When CaSeO3 [P21/c] is calculated with GW (G₀W₀@PBEsol), the calculated band gap is 6.29 eV. When Hf4Ni3 [#191] is calculated with PBEsol, the formation energy is -0.29 eV per atom. When Pd5ZnBi [#123] ((001) in-plane biaxial strain of +1%) is calculated with AM05 (remark: doubtful), the density of states within about 0.2 eV of the Fermi level is 0.601 states/eV per atom. We ran r2SCAN+rVV10 on CS2 [Cmce] and found that its onset of strong absorption (10 per μm) is 3.315 eV, its reflectance at 589 nm is 17.48 %, its refractive index at 589 nm is 2.437, its extinction coefficient at 589 nm is 0.000, its refractive index at 193 nm is 1.287 and its extinction coefficient at 193 nm is 0.062. We ran r2SCAN on ZnY2Pd3 [#123] ((001) in-plane biaxial strain of -2%) (remark: doubtful: the k-mesh, or the interpolation on it, may be too coarse) and found that its density of states within about 0.2 eV of the Fermi level is 0.498 states/eV per atom, its energy relative to the unstrained cell is 5.945 meV/atom and its mean in-plane stress, positive in tension is -1.618 GPa. We ran HSE06 on AgBiOSe [P4/nmm] and found that its formation energy is -0.66 eV per atom. We ran revTPSS on TiCo2Si6 [#164] ((11-20) in-plane biaxial strain of -2%) and found that its density of states within about 0.2 eV of the Fermi level is 0.354 states/eV per atom. We ran TM on PbSn4S5 [R-3m] and found that its formation energy is -0.51 eV per atom. We ran PBEsol on BeHg3S2Se2 [#160] and found that its formation energy is -0.24 eV per atom. We ran r2SCAN+rVV10 on MgSc2SiO6 [R-3] and found that its calculated band gap is 5.09 eV. When PdAuAg2Sn6 [P2] is calculated with r2SCAN, the formation energy is 0.00 eV per atom. When CoNb6 [#139] (-0.75% [001] uniaxial strain) is calculated with r2SCAN, the lattice constant a is 3.257 Å, the lattice constant c is 22.15 Å, the density is 8.715 g/cm³, the mean distance to the nearest neighbour is 2.767 Å, the shortest distance from Co to its first shell of neighbours is 2.712 Å and the longest distance from Co to its first shell of neighbours is 2.712 Å. We ran r2SCAN+D3(BJ) on GePBr [#186] and found that its lowest optical phonon at the zone centre (negative if imaginary) is -73.88 cm⁻¹. When LaMnSbO6 [#149] ((0001) in-plane biaxial strain of -1%) is calculated with PET-OMat-S (machine-learned potential), the volume is 13.5 Å³ per atom. When Ga3Al4P6Sb [#160] is calculated with PET-MAD-S 1.6 (machine-learned potential), the lowest optical phonon at the zone centre (negative if imaginary) is 39.97 cm⁻¹. When WMoAs2Br2 [#156] ((0001) in-plane biaxial strain of +2%) is calculated with vdW-DF, the hole mass (harmonic mean over directions) is 3.579 m_e. We ran r2SCAN on La2AgAuIn4 [#38] and found that its density is 8.681 g/cm³, its mean distance to the nearest neighbour is 2.999 Å, its lattice constant a is 7.365 Å, its lattice constant b is 4.835 Å, its lattice constant c is 11.19 Å and its mean distance from the In site to its 5 nearest neighbours is 2.945 Å. When Fe7Co2 [#164] is calculated with EAM (force field), the shear modulus (Hill average) is 76.18 GPa, the Young's modulus (Hill average) is 200.3 GPa, the elastic constant C11 is 315.1 GPa, the elastic constant C12 is 127.0 GPa, the elastic constant C13 is 97.98 GPa and the elastic constant C33 is 345.0 GPa. We ran BEEF-vdW on 3R-Nb2CS2 (remark: doubtful: it includes the strain energy of another functional's geometry) and found that its formation energy is -0.94 eV per atom. When MgMnSe2 [P-4m2] (at 1.5 GPa) is calculated with PBEsol+DMFT, the calculated band gap is 2.65 eV. When V2Ti4C3N3 [#156] is calculated with PET-OMat-S (machine-learned potential), the volume is 9.7 Å³ per atom. When C8H12N4 [P-1] (-2.4% uniaxial strain along [001]) is calculated with HSE06+D3, the longest distance from C to its first shell of neighbours is 1.528 Å. We ran PBEsol on Pd3Ni4 [#71] and found that its magnetic moment is 0.56 μB per atom. We ran HSE06 on LaZr2Al [#63] and found that its calculated band gap is 0.00 eV.